Formula; Symmetry; System; Functional; Lowest direct QP gap from one-shot GW starting from r2SCAN [eV]; r2SCAN-based G0W0 direct–fundamental gap difference [eV]; experiment
chalcopyrite zinc silicon phosphide; -; -; G0W0@r2SCAN; 2.12; 0.00; smallest direct gap = 2.96 eV (300 K, electroreflectance)
KNaNbOF5; Pna2_1, #33; -; G0W0@r2SCAN; 8.83; 0.00; -
RbCaAlF6; F-43m, #216; start: r²SCAN; G0W0@r2SCAN; 12.19; 0.00; -
monoclinic indium monoselenide; C2/m, #12; start: r²SCAN; G0W0@r2SCAN; 1.77; 0.42; InSe (rhombohedral, R3m): smallest direct gap = 1.35 eV
PdTeS; P2_1, #4; start: r²SCAN; G0W0@r2SCAN; 1.24; 0.14; -
Sr2NH (strontium nitride hydride); R-3m, #166; -; G0W0@r2SCAN; 2.98; 0.00; -
NaLaS2 (sodium lanthanum sulfide); P6_3/mmc, #194; -; G0W0@r2SCAN; 3.92; 0.28; -
RbBF4 (rubidium tetrafluoroborate); I4_1/amd, #141; start: r²SCAN; G0W0@r2SCAN; 13.07; 0.00; -